DFT results

With r2SCAN, from the Fermi surface, we obtain for Ca3Bi2O7 (Cmc21, No. 36) a mean plasma frequency of 2.10 eV.